DFT results

## a-InGaZnO₄ cooled at a rate of 270 × 10¹² K/s, O atom (bonded to 2 Ga and 1 Zn; 3.15 Å from the defect) at an O vacancy holding one H (charge -1; as H on metal; the missing O was bonded to 1 In and 3 Zn; nearest metals In at 1.6 Å, In at 1.8 Å, Zn at 2.0 Å, Zn at 3.6 Å and In at 3.9 Å)
r2SCAN results
remark: not checked against measurements; a learned potential made the glass; metals trap two of the electrons, and in HSE06 such forms are almost never as stable as charge +1; includes a lasting rearrangement of the glass; without the cell's charged background, about 0.2 eV higher per unit of positive charge; with the core hole its sign may differ
O 1s binding energy shift in the initial-state approximation, relative to the O mean in the pristine film: 0.33 eV
O 1s BE shift (initial state only, same atom, defective minus pristine): 0.12 eV